{"compound": "wurtzite AlN", "space_group": "P63mc", "system": "B on Al's site next to Si on Al's site, charge 0, spin 1/2, about C1 symmetry, nucleus: Al with 4 N at 1.88 to 1.94 Å and 1 B at 2.46 Å, 2.46 Å from the atom with the most spin", "method": "DD-PBE0 on HSE06 geometries", "quadrupole coupling eQVzz/h of ²⁷Al [MHz]": -2.09, "net spin on the atom (in its Voronoi cell) [electrons]": 0.072}
{"compound": "corundum (alumina)", "system": "Mg_Al–Si_Al center, charge +1, spin 1/2, about C1 symmetry, nucleus: Al with 6 O at 1.83 to 2.05 Å, 2.05 Å from the atom with the most spin", "method": "r²SCAN on HSE06 geometries", "quadrupole coupling eQVzz/h of ²⁷Al [MHz]": 2.96, "net spin on the atom (in its Voronoi cell) [electrons]": -0.005}